{"compound": "ScYZn10", "space_group": "Pmmm, orthorhombic", "method": "DFT (r2SCAN)", "ρλ along the worst axis [×10⁻¹⁶ Ω m²]": 16.1}